Simulation summary

Formula; System; Functional; Directional harmonic mean hole mass ⟨1/mh*⟩⁻¹ [mₑ]; Strain energy Es [meV atom⁻¹]; Half-trace of the in-plane stress tensor (compression negative) [GPa]; expt.
3C-gallium monophosphide; +0.75% equibiaxial strain in (001); rSCAN; 0.219; 1.044; 1.103; unstrained GaP (F-43m): hole mass = 0.6 m_e (weighted average)